crystal & system & functional & remark & d$_{min}$(Se–Li), q = -1 [Å] & off-center displacement of Se (charge state -1) [Å] \\
\hline
ferroelectric LiNbO$_3$ & Se on the O site & r²SCAN & this charge state isn't settled & 2.26 & 0.44 \\